DFT results

DFT-PBE gives WVO₄ [Cmmm] (FM spin arrangement) a V/N of 10.8 Å³ per atom.
DFT-PBEsol gives TiCr3O6 [R3] (-2% uniaxial strain along [1-100]) a mean density of states in a window of roughly ±0.2 eV centred on EF of 0.357 states/eV per atom, a spin polarization near the Fermi level of -99.80 %, a largest local spin magnetic moment μ_spin of 2.128 μB, an E(ε) − E(0) of 1.772 meV/atom and a longitudinal stress in uniaxial tension (+) or compression (−) of -3.018 GPa.
MACE-MPA-0 (machine-learned potential) gives ZrNb₂MoN₄ [P2/m] ([010] axis strained uniaxially by +0.8%) an E(ε) − E(0) of 0.767 meV/atom and a longitudinal stress in uniaxial tension (+) or compression (−) of 2.772 GPa.
DFT-PBEsol predicts that AgInFe₂Te₄ [I4̄2m] (+0.75% equibiaxial strain in (001)) has a unit-cell edge length a of 6.186 angstrom, a c of 12.08 angstrom, a density of 6.069 g/cm³, a mean nearest-neighbour (NN) spacing of 2.604 angstrom, a shortest Fe–X distance (X in the first shell) of 2.544 angstrom and a first-shell Fe bond distance (max.) of 2.544 angstrom.
HSE06@PBE gives NaHgAs₃O₆ [R3] a calculated E_gap of 2.79 eV.
DFT-PBEsol gives VTaO₄ [I4̄m2] (-1% equibiaxial strain in (110)) a unit-cell edge length a of 3.875 angstrom, a c of 9.560 angstrom, a density of 6.848 g/cm³, a mean nearest-neighbour (NN) spacing of 1.972 angstrom, a shortest V–X distance (X in the first shell) of 1.977 angstrom and a first-shell V bond distance (max.) of 2.048 angstrom.
DFT-r2SCAN predicts that In₃GaAs₂Sb₂ [Cm] (+1.2% equibiaxial strain in (010)) has a V/N of 30.7 Å³ per atom.
DFT-PBE predicts that TaWSi₄ [C2/m] ([100] axis strained uniaxially by -1.5%) has a mean density of states in a window of roughly ±0.2 eV centred on EF of 0.234 states/eV per atom, an E(ε) − E(0) of 4.455 meV/atom and a longitudinal stress in uniaxial tension (+) or compression (−) of -6.824 GPa.
DFT-PBE gives BiAl₃O₆ [R3] a unit-cell edge length a of 5.141 angstrom, a c of 13.57 angstrom, a density of 6.189 g/cm³ and a mean nearest-neighbour (NN) spacing of 1.943 angstrom.
DFT-r2SCAN gives SnGe₃SSe₃ [R3m] (remark: doubtful) a hole effective mass (harmonic mean over directions) of 0.176 m₀.
DFT-HSE06 gives orthorhombic chromium vanadate [Cmcm] (remark: not the ground state) a net magnetic moment μ of 0.50 μB/atom.
DFT-r2SCAN gives a nanosheet of gallium trichloride an ionization potential (IP) of 8.30 eV.